Compound  Symmetry  Case  Method  Lattice parameter a [Å]  Lattice constant c [Å]  Doped-site bond distance d_avg, averaged over the 12 nearest neighbours [Å]  Atomic volume change ΔΩ/Ω0 [%]
Co3PdNi  R3m, No. 160  substitutional Fe on the Co site (next to 9 Co and 3 Ni), 4.76% Fe  DFT-PBEsol  2.542  30.65  2.511  0.160